* CsLuS2O8 (space group C2/m), +1.5% biaxial strain in the (100) plane: PBE+D3(BJ) average volume per atom 18.7 Å3/atom